Simulation summary

Compound & Symmetry & Case & Method & Remark & Result \\
\hline
HfRuRh2B & P4/mmm, no. 123 & - & DFT-r2SCAN & - & density of states N(E) averaged over approximately EF ± 0.2 eV 0.560 states/eV per atom; orientationally averaged unscreened plasma frequency 3.529 eV; in-plane Drude plasma frequency 3.071 eV; c-axis unscreened plasma energy 4.301 eV; directionally averaged resistivity–mean free path product 13.85 10⁻¹⁶ Ω m²; basal-plane ρλ 18.10 10⁻¹⁶ Ω m² \\
LaCuO & P4/nmm, no. 129 & in the unit cell of LaAuO & DFT-PBEsol & without LO-TO splitting & highest phonon wavenumber at q = 0 (without LO–TO splitting) 446 cm-1 \\
CSi4 & C2/m, no. 12 & - & DFT-r2SCAN & - & ρ_calc 2.630 g/cm3; avg. NN distance rNN 2.013 Å; unit-cell parameter a 11.87 Å; lattice parameter b 3.495 Å; length of lattice vector c 8.742 Å; lattice angle β of the conventional cell 120.0 deg \\
NaC2O2 & C2/m, no. 12 & - & DFT-PBEsol & - & frequency of the lowest Γ-point optical mode (negative values denote imaginary frequencies) 83.82 cm-1; average electronic part of the relative permittivity 2.652; long-wavelength refractive index n∞ averaged over polarisation directions 1.629 \\